Q: What does rev-vdW-DF2//r2SCAN+rVV10 give for HfCl4 adsorbed on a full inhibitor layer of imidazole (bound by imidazole → C3H3N2* + ½ H2; 4.4 per nm²) on Ru(0001) (clean surface) (1.57 nm² cell) (remark: not checked against measurements)?
A: The molecular adsorption energy (negative if bound) is -1.41 eV.